Computed values

compound	space group	theory	remark	mixing enthalpy with respect to C2/m PtTeSe₄ and C2/m PtTeS₄ [meV/atom]
PtTeSe3S	P1	DFT-r2SCAN	doubtful: it includes the strain energy of another functional's geometry	1.352